DFT results

With r2SCAN+rVV10, we obtain for an unsupported (111) nanosheet comprising 5 cationic layers of m-Hf0.5Zr0.5O2 (P21/c) (alternating Hf/Zr planes, (1×2) surface cell, no adsorbates) (remark: not checked against measurements) a cation interlayer distance d_1,2, counted from the surface and averaged over the two sides of the slab of 2.818 Å and a cation interlayer distance d_2,3, counted from the surface and averaged over the two sides of the slab of 2.830 Å.